First-principles data

formula, space group, case, functional, remark, result
Si4CGe3, I-42m, "(100) surface plane, 7.9 Å thick film", hybrid DFT (HSE06), -, calculated minimum vertical band gap 0.399 eV
KMnTe2, I-4m2, -, PBEsol+DMFT, -, largest lasting magnetic moment of any d shell in the paramagnetic regime 3.783 μ_B; largest instantaneous d-electron local moment 3.922 μ_B
Rb2KTcO4, I-4, "(100) surface plane, 12.7 Å thick film", DFT (PBEsol), -, surface energy 0.22 J/m^2
ScZrGa4, Imm2, -, PET-OMAD-S (machine-learned potential), without LO-TO splitting, highest optical phonon frequency at Γ 238 1/cm
Cs3Au2Br, P4/mmm, -, DFT (PBEsol), -, average volume per atom 36.7 Å^3/atom
fluorite-type PtAl2, Fm-3m, "Cr_{Al}, 1/16 substitution", DFT (r2SCAN), -, lattice parameter a 5.910 Å; mean dopant-site bond length (CN = 4) 2.588 Å; volumetric strain based on volume per atom 0.275 %
IrZn2Ge, -, "(0001)-oriented film, thickness t ≈ 8 Å (ordered-cell indices), Cd substitution at the outermost Zn sites", TASK, -, density of states N(E) averaged over approximately EF ± 0.2 eV 0.149 states/eV per atom
InAl2As3, P1, "V_{In}[0] (site 2 of 2), 24-atom host supercell", optPBE-vdW, -, calculated width of the largest electronic gap close to EF 0.808 eV; calculated energy separation between the highest filled and lowest empty states 0.000 eV
Ni3GeTe2, P63/mmc, "sheet, 1 layer", rMS-RPBEl, -, density of states N(E) averaged over approximately EF ± 0.2 eV 0.523 states/eV per atom
monoclinic Y2O3, C2/m, "(001) surface plane, 5.6 Å thick film", DFT (r2SCAN), -, ionization potential 3.07 eV
CaMgGe, P4/nmm, "As_{Ge}, 1/8 substitution", hybrid DFT (HSE06), "doubtful: a missing or small moment may come from starting with too little spin, or none", net spin magnetization integrated over the cell 0.000 μ_B; maximum site-projected spin moment 0.000 μ_B
AgInSn, F-43m, -, PET-MAD-S 1.6 (machine-learned potential), without LO-TO splitting, highest optical phonon frequency at Γ 121 1/cm
TiSnSe4, P-1, "Hf_{Sn}, 1/4 substitution", PET-OMat-S (machine-learned potential), doubtful: it includes the strain energy of another functional's geometry, substitution energy E_sub -3.07 eV
YZrAs, I4/mmm, "(100) surface plane, 4.0 Å thick film", DFT (PBEsol), -, calculated energy gap 0.00 eV
AuCu2In, I-4m2, "neutral In vacancy, 36-atom cell, from the pure elements", r2SCAN+SOC, doubtful: it includes the strain energy of another functional's geometry, energy of formation 1.21 eV
YSbO3, R3m, -, mBJ, -, electron effective mass m* 0.82 mₑ
CsVS3, -, "(100)-oriented film, thickness t ≈ 10 Å (ordered-cell indices), Se substitution at the outermost S sites", MS1, -, ionization potential 4.31 eV
B1 ZnO, -, "V_{Zn}[0], 32-atom host supercell", optB88-vdW, -, net spin magnetization integrated over the cell 1.911 μ_B; maximum site-projected spin moment 0.109 μ_B
K3PtH5, P4/mbm, "Au_{Pt}, 1/4 substitution", r2SCANh, -, calculated width of the largest electronic gap close to EF 2.912 eV; calculated energy separation between the highest filled and lowest empty states 0.825 eV; net spin magnetization integrated over the cell 1 μ_B; maximum site-projected spin moment 0.087 μ_B
Ta2NbN3, Amm2, "Ta_{Nb}[0], 30-atom supercell, elemental reference states", vdW-DF, doubtful: it includes the strain energy of another functional's geometry, energy of formation 0.00 eV
GdCuO3, Pnma, -, MACE-MPA-0 (machine-learned potential), -, G_VRH 49.39 GPa; polycrystalline Young's modulus (Hill) 128.1 GPa; ν_VRH 0.296; vL (polycrystal) 4.828 km/s; S-wave velocity of the polycrystalline material 2.597 km/s; Debye characteristic temperature from elastic data 375.1 K
La2YNi, P4mm, -, r2SCAN+rVV10, -, density of states N(E) averaged over approximately EF ± 0.4 eV 1.190 states/eV per atom
Mg4NiO5, C2/m, "(100) surface, 12.8 Å film", DFT (r2SCAN), -, surface energy 3.43 J/m^2
Fe4Ni5, -, "(100) film, about 11 Å thick ({110} on the underlying cubic axes), with Co for the outermost Fe", hybrid DFT (HSE06), "doubtful: the cells may be in different spin or electronic states, so their differences needn't come from the stated change", workfunction 4.11 eV